Calculated properties

Within PBEsol, randomly located silicon vacancy defects (V_Si) in orthorhombic TiSi2 in #63 (c = 3.0/100 per lattice site, or 5% relative to Si sites only) is found to have an atomic RMSD from ideal lattice sites of 0.07 Å and a largest principal strain against the perfect crystal at equal volume (in any cell, uncertain by up to 2 points) of 0.5 %.
Within PBEsol, randomly located copper vacancy defects (V_Cu) in tetragonal CuAl2 in #140 (c = 11.9/100 per lattice site, or 36% relative to Cu sites only) (remark: a cell changed shape, which a film might not allow) is found to have an atomic RMSD from ideal lattice sites of 0.15 Å and a largest principal strain against the perfect crystal at equal volume (in any cell, uncertain by up to 2 points) of 5.6 %.